DFT results

transition-state theory on HSE06-D3(BJ)//r2SCAN+rVV10 gives the reaction [C4H9S]* + MoO2Cl2 → Cl* + [C4H9S]MoO2Cl at a full inhibitor layer of butanethiol (bound by BuSH + OH* → C4H9S* + H2O; 4.1 per nm²), less one molecule per cell, on amorphous WO3 with 4.1 OH per nm² (a model of tungsten's native oxide) (1.46 nm² cell, gas at 10 Pa) (remark: not checked against measurements; from a constrained structure, not a true saddle; in the adsorbed product the ligand only bridges to the surface; one patch of a glass that a learned potential made; other bonds change too; the separated products may be too high; with estimated vibrations) a log10 of the net rate per site in s⁻¹ at 250 °C, for this reaction in the absence of competing ones of 0.5, a log10 of the net rate per site in s⁻¹ at 400 °C, for this reaction in the absence of competing ones of 0.2 and a log10 of the net rate per site in s⁻¹ at 550 °C, for this reaction in the absence of competing ones of 0.0.
transition-state theory on rev-vdW-DF2//r2SCAN+rVV10 predicts that the reaction N-H* + Ru(EtCp)2 → N-Ru(EtCp)* + EtCpH (Ru(EtCp)2 = bis(ethylcyclopentadienyl)ruthenium) at a full inhibitor layer of benzoic acid (bound by PhCOOH + NH2* → C7H5O2* + NH3; 4.3 per nm²) on amorphous Si3N4 with 4.3×10¹⁴ cm⁻² NH2 and 4.3×10¹⁴ cm⁻² NH (1.16 nm² surface unit cell, gas-phase pressure of 10 Pa) (remark: not checked against measurements; from a constrained structure, not a true saddle; its edge-sharing tetrahedra may be unusually reactive; one patch of a glass that a learned potential made; the final products' energy is unknown; the slab has a lower form; with estimated vibrations) has a log10 of the net rate per site in s⁻¹ at 150 °C, for this reaction in the absence of competing ones of -112.7, a log10 of the net rate per site in s⁻¹ at 250 °C, for this reaction in the absence of competing ones of -91.5 and a log10 of the net rate per site in s⁻¹ at 350 °C, for this reaction in the absence of competing ones of -77.0.
transition-state theory on ωB97M-V//r2SCAN+rVV10 predicts that the reaction O-H* + Ru(EtCp)2 → O-Ru(EtCp)* + EtCpH (Ru(EtCp)2 = bis(ethylcyclopentadienyl)ruthenium) at a full inhibitor layer of 1,3-diisopropylimidazol-2-ylidene (bound by IiPr + H* → C9H17N2*; 0.7 per nm²) on methylated a-SiO2 slab modeling SiOCH, bearing 2.8 Si-CH3 groups and 1.4 OH groups per nm² (1.45 nm² surface unit cell, gas-phase pressure of 10 Pa) (remark: not checked against measurements; one patch of a glass that a learned potential made; the slab may have a lower form; with estimated vibrations) has a log10 of the net rate per site in s⁻¹ at 150 °C, for this reaction in the absence of competing ones of -28.1, a log10 of the net rate per site in s⁻¹ at 250 °C, for this reaction in the absence of competing ones of -22.6 and a log10 of the net rate per site in s⁻¹ at 350 °C, for this reaction in the absence of competing ones of -19.1.
transition-state theory on rev-vdW-DF2//r2SCAN+rVV10 predicts that the reaction [CH3O3S]* + Ru(EtCp)2 → EtCp* + [CH3O3S]Ru(EtCp)* (Ru(EtCp)2 = bis(ethylcyclopentadienyl)ruthenium) at a full inhibitor layer of methanesulfonic acid (bound by MeSO3H → CH3SO3* + ½ H2; 5.7 per nm²), less one molecule per cell, on clean Ru(0001) (1.57 nm² surface unit cell, gas-phase pressure of 10 Pa) (remark: not checked against measurements; from a constrained structure, not a true saddle; the final products' energy is unknown; with estimated vibrations) has a log10 of the net rate per site in s⁻¹ at 150 °C, for this reaction in the absence of competing ones of -79.6, a log10 of the net rate per site in s⁻¹ at 250 °C, for this reaction in the absence of competing ones of -64.7 and a log10 of the net rate per site in s⁻¹ at 350 °C, for this reaction in the absence of competing ones of -54.5.
transition-state theory on r2SCAN+rVV10 predicts that the reaction Hf(NEtMe)4 → Hf(NEtMe)3* + NEtMe* (with further changes of bonds; Hf(NEtMe)4 = tetrakis(ethylmethylamido)hafnium) on OH-covered Cu2O(100) (5.6 bridging OH per nm²), a model for native Cu oxide (1.43 nm² surface unit cell, gas-phase pressure of 10 Pa) (remark: this method missed its lab check on sticking probabilities; a higher saddle may lie on the way; an unconfirmed saddle; from a constrained structure, not a true saddle; other bonds change too; the product can fall back, so it assumes a further step that takes 1 s; with estimated vibrations) has a log10 of the net rate per site in s⁻¹ at 150 °C, for this reaction in the absence of competing ones of 4.1, a log10 of the net rate per site in s⁻¹ at 250 °C, for this reaction in the absence of competing ones of 3.7, a log10 of the net rate per site in s⁻¹ at 350 °C, for this reaction in the absence of competing ones of 1.7 and a log10 of the net rate per site in s⁻¹ at 450 °C, for this reaction in the absence of competing ones of -0.9.
transition-state theory on rev-vdW-DF2//r2SCAN+rVV10 predicts that the reaction C6H11O* + H* → C6H12O at a full inhibitor layer of 3-hexyne (bound by hexyne + H* → C6H11*; 2.7 per nm²) on amorphous MoO3 with 4.1 OH per nm² (a model of molybdenum's native oxide) (1.46 nm² cell) (remark: r2SCAN+rVV10 missed its lab check on layers' densities and losses; one patch of a glass that a learned potential made; the loss may only thin the layer; the reference surface relaxed to a lower form) has a log10 of the net rate per site in s⁻¹ at 150 °C, for this reaction in the absence of competing ones of -9.4, a log10 of the net rate per site in s⁻¹ at 250 °C, for this reaction in the absence of competing ones of -3.9, a log10 of the net rate per site in s⁻¹ at 350 °C, for this reaction in the absence of competing ones of -0.3 and a log10 of the net rate per site in s⁻¹ at 450 °C, for this reaction in the absence of competing ones of 2.3.
transition-state theory on HSE06-D3(BJ)//r2SCAN+rVV10 gives the reaction Hf(NEtMe)4 → HfC12H32N4(H)* (in which the surface's O-H bond parts, with what it took from the surface in brackets; Hf(NEtMe)4 = tetrakis(ethylmethylamido)hafnium) at a full inhibitor layer of butylphosphonic acid (bound by BuPO3H2 + OH* → PC4H10O3* + H2O; 3.3 per nm²) on OH-terminated amorphous HfO2 (6.7 OH nm⁻²) (1.19 nm² surface unit cell, gas-phase pressure of 10 Pa) (remark: not checked against measurements; an unconfirmed saddle; one patch of a glass that a learned potential made; the product can fall back, so it assumes a further step that takes 1 s; with estimated vibrations) a log10 of the net rate per site in s⁻¹ at 150 °C, for this reaction in the absence of competing ones of -20.7, a log10 of the net rate per site in s⁻¹ at 250 °C, for this reaction in the absence of competing ones of -20.6 and a log10 of the net rate per site in s⁻¹ at 350 °C, for this reaction in the absence of competing ones of -20.6.
transition-state theory on ωB97M-V//r2SCAN+rVV10 gives the reaction APTES → C9H22NO3Si* + H* (by N-H scission; APTES = (3-aminopropyl)triethoxysilane) on amorphous Al2O3 with 7.2 OH per nm² (1.11 nm² cell, gas at 10 Pa) (remark: r2SCAN+rVV10 missed its lab check on sticking probabilities; crowded by its periodic images; one patch of a glass that a learned potential made; the product can fall back, so it assumes a further step that takes 1 s; the slab has a lower form; with estimated vibrations) a log10 of the net rate per site in s⁻¹ at 150 °C, for this reaction in the absence of competing ones of -15.4, a log10 of the net rate per site in s⁻¹ at 250 °C, for this reaction in the absence of competing ones of -12.7, a log10 of the net rate per site in s⁻¹ at 350 °C, for this reaction in the absence of competing ones of -10.8 and a log10 of the net rate per site in s⁻¹ at 450 °C, for this reaction in the absence of competing ones of -10.9.
transition-state theory on rev-vdW-DF2//r2SCAN+rVV10 gives the reaction [C5H4N]* + HfCp(NMe2)3 → NMe2* + [C5H4N]Hf(C5H5)(NMe2)2* (HfCp(NMe2)3 = (cyclopentadienyl)tris(dimethylamido)hafnium) at a full inhibitor layer of pyridine (bound by pyridine → C5H4N* + ½ H2; 4.7 per nm²), less one molecule per cell, on clean Cu(111) (1.48 nm² surface unit cell, gas-phase pressure of 10 Pa) (remark: not checked against measurements; a surface atom is drawn up, over an unknown barrier; from a constrained structure, not a true saddle; the final products' energy is unknown; with estimated vibrations) a log10 of the net rate per site in s⁻¹ at 150 °C, for this reaction in the absence of competing ones of -32.2, a log10 of the net rate per site in s⁻¹ at 250 °C, for this reaction in the absence of competing ones of -26.6 and a log10 of the net rate per site in s⁻¹ at 350 °C, for this reaction in the absence of competing ones of -22.7.
transition-state theory on rev-vdW-DF2//r2SCAN+rVV10 gives the reaction BuSH → SBu* + H* (by S-H scission; BuSH = butanethiol) on hydroxylated monoclinic ZrO2(-111), with 4.5 bridging OH per nm² (1.33 nm² cell, gas at 10 Pa) (remark: this method missed its lab check on sticking probabilities; includes a rearrangement of the surface; the product can fall back, so it assumes a further step that takes 1 s) a log10 of the net rate per site in s⁻¹ at 150 °C, for this reaction in the absence of competing ones of -1.8, a log10 of the net rate per site in s⁻¹ at 250 °C, for this reaction in the absence of competing ones of -4.1, a log10 of the net rate per site in s⁻¹ at 350 °C, for this reaction in the absence of competing ones of -5.7 and a log10 of the net rate per site in s⁻¹ at 450 °C, for this reaction in the absence of competing ones of -6.9.
transition-state theory on r2SCAN+rVV10 predicts that the reaction Ru(tmm)(CO)3 → Ru(tmm)(CO)2* + CO* (Ru(tmm)(CO)3 = tricarbonyl(trimethylenemethane)ruthenium) at a full inhibitor layer of 1-hexyne (bound by BuCCH → C6H9* + ½ H2; 5.6 per nm²) on bare TiN(100) slab (1.78 nm² surface unit cell, gas-phase pressure of 10 Pa) (remark: not checked against measurements; a higher saddle may lie on the way; a spectator ligand has slipped on or left its metal; an unconfirmed saddle; its electronic state is in doubt; the inhibitors move aside, over an unknown barrier; the product can fall back, so it assumes a further step that takes 1 s; with estimated vibrations) has a log10 of the net rate per site in s⁻¹ at 150 °C, for this reaction in the absence of competing ones of -28.2, a log10 of the net rate per site in s⁻¹ at 250 °C, for this reaction in the absence of competing ones of -24.8 and a log10 of the net rate per site in s⁻¹ at 350 °C, for this reaction in the absence of competing ones of -23.0.
transition-state theory on optB88-vdW//r2SCAN+rVV10 gives the reaction Hf(NMe2)4 → Hf(NMe2)3* + NMe2* (Hf(NMe2)4 = tetrakis(dimethylamido)hafnium) at a full inhibitor layer of acetic acid (bound by AcOH → C2H3O2* + H*; 3.2 per nm²), less one molecule per cell, on bare C54-TiSi2(001) (1.57 nm² cell, gas at 10 Pa) (remark: not checked against measurements; no saddle was found; other bonds change too; the product can fall back, so it assumes a further step that takes 1 s; the products lie above the transition state; the slab has a lower form; with estimated vibrations) a log10 of the net rate per site in s⁻¹ at 150 °C, for this reaction in the absence of competing ones of -19.3, a log10 of the net rate per site in s⁻¹ at 250 °C, for this reaction in the absence of competing ones of -18.7 and a log10 of the net rate per site in s⁻¹ at 350 °C, for this reaction in the absence of competing ones of -18.7.